Calculated properties

We ran PET-OMat-S (machine-learned potential) on Ca2Au2CoNiP4 (C222) and found that its bulk modulus is 100 GPa.
We ran PET-OMAD-S (machine-learned potential) on RhPt (P4/nmm) and found that its shear modulus (Hill average) is 115.2 GPa, its Young's modulus (Hill average) is 304.3 GPa, its elastic constant C11 is 475.3 GPa, its elastic constant C12 is 159.8 GPa, its elastic constant C13 is 219.3 GPa and its elastic constant C33 is 392.0 GPa.
When Ni2In-type CaH2 (P63/mmc) (started as P63/mmc) is calculated with PBEsol+D3, the energy relative to the Pnma structure is 36.25 meV/atom.
We ran PET-MAD-S 1.6 (machine-learned potential) on ordered Cd0.25Mg0.75S0.5Te0.5 (Pm) (+0.75% biaxial strain in the (001) plane) and found that its energy relative to the unstrained cell is 0.853 meV/atom and its mean in-plane stress, positive in tension is 0.612 GPa.
We ran r2SCAN+D3(BJ) on InSbTeSSe (Pm) and found that its hole mass (harmonic mean over directions) is 0.489 m_e and its highest zone-centre vibration of the computed cell is 310.8 cm⁻¹.
We ran MACE-MPA-0 (machine-learned potential) on Al5P2As2Sb (R3m) (at 3 GPa) and found that its lowest optical phonon at the zone centre (negative if imaginary) is 46.90 cm⁻¹.
When Hf3TaS6TeSe (Cm) is calculated with HSE06+D3(BJ), the formation energy is -1.52 eV/atom.
We ran HSEsol+SOC on AgPt (P4/mmm) (3 + 3 superlattice) and found that its density of states within about 0.4 eV of the Fermi level is 0.572 states/eV per atom.